First-principles data

[SevenNet-0 (machine-learned potential)] O6PdTa2 (P-421m, tetragonal) (remark: without LO-TO splitting): top zone-centre optical mode = 862 1/cm
[MACE-MPA-0 (machine-learned potential)] C2Hf3S2Sc (P3m1, trigonal) (remark: without LO-TO splitting): top zone-centre optical mode = 468 1/cm
[DFT (PBEsol)] MgSe2Zr (P63/mmc, hexagonal) (remark: without LO-TO splitting): top zone-centre optical mode = 338 1/cm
[PET-MAD-S 1.6 (machine-learned potential)] Cd4ZnS5 (I-4m2) (remark: without LO-TO splitting): top zone-centre optical mode = 303 1/cm
[PET-MAD-S 1.6+D3(BJ) (machine-learned potential)] C3In5N (P63mc, hexagonal) (remark: without LO-TO splitting): top zone-centre optical mode = 610 1/cm
[PET-OMAD-S (machine-learned potential)] AsHg2Na2P (P-4m2, tetragonal) (remark: without LO-TO splitting): top zone-centre optical mode = 243 1/cm
[DFT (PBEsol)] N8Si5Zr (I-4, tetragonal) (remark: without LO-TO splitting): top zone-centre optical mode = 962 1/cm
[HSE06 hybrid DFT] La4SbTe3 (Cmmm, orthorhombic) (remark: without LO-TO splitting): top zone-centre optical mode = 156 1/cm
[PET-OMat-S (machine-learned potential)] Li2MgSiS2Te2 (C2) (remark: without LO-TO splitting): top zone-centre optical mode = 483 1/cm
[PET-MAD-S 1.6 (machine-learned potential)] ScPd6In2 (P-62m) (remark: without LO-TO splitting): top zone-centre optical mode = 241 1/cm
[PET-OMAD-S (machine-learned potential)] Cs2PdSe2 (Immm, orthorhombic) (remark: without LO-TO splitting): top zone-centre optical mode = 229 1/cm
[PET-OMAD-S (machine-learned potential)] Al2Ga5P4Sb3 (R3m, rhombohedral) (remark: without LO-TO splitting): top zone-centre optical mode = 421 1/cm
[PET-OMat-S (machine-learned potential)] NiPdHg2 (P4/mmm) (remark: without LO-TO splitting): top zone-centre optical mode = 165 1/cm
[GFN1-xTB (tight binding)] Al5GaP5Sb (P3m1, trigonal) (remark: without LO-TO splitting): top zone-centre optical mode = 464 1/cm
[PET-OMat-S (machine-learned potential)] MgMn7S4Se4 (P3m1, trigonal) (remark: not the ground state; without LO-TO splitting): top zone-centre optical mode = 314 1/cm
[DFT (PBEsol)] Al2CIn (R-3m, rhombohedral) (remark: without LO-TO splitting): top zone-centre optical mode = 551 1/cm
[MACE-MPA-0 (machine-learned potential)] Ag6CaGa2 (P4/mmm, tetragonal) (remark: doubtful: it relaxed to a cell whose proportions differ from the given one's by over 8%; without LO-TO splitting): top zone-centre optical mode = 185 1/cm
[PET-OMat-S (machine-learned potential)] Co2FePd (P3m1, trigonal) (remark: without LO-TO splitting): top zone-centre optical mode = 261 1/cm
[PET-OMat-S (machine-learned potential)] LaNiCoSn2 (P4/nmm) (remark: without LO-TO splitting): top zone-centre optical mode = 218 1/cm
[DFT (PBEsol)] CuNi3Pt4 (P4/mmm, tetragonal) (remark: without LO-TO splitting): top zone-centre optical mode = 251 1/cm
[PET-OMat-S (machine-learned potential)] RuIr4Ni5 (P3m1) (remark: without LO-TO splitting): top zone-centre optical mode = 276 1/cm
[PET-OMat-S (machine-learned potential)] C6CrNb2Ta3 (P3m1, trigonal) (remark: without LO-TO splitting): top zone-centre optical mode = 648 1/cm
[MACE-MPA-0 (machine-learned potential)] GaIn3O (Pm-3m, cubic) (remark: without LO-TO splitting): top zone-centre optical mode = 190 1/cm
[MACE-MPA-0 (machine-learned potential)] Co3RhAl4 (Im-3m) (remark: without LO-TO splitting): top zone-centre optical mode = 372 1/cm